Calculated properties

| crystal | symmetry | method | remark | formation energy referenced to the C2/m phases of Zr2CN and Hf2CN [meV atom⁻¹] |
|---|---|---|---|---|
| monoclinic Hf4Zr2C3N3 | C2/m, No. 12 | r2SCAN meta-GGA | doubtful: it includes the strain energy of another functional's geometry | 1.086 |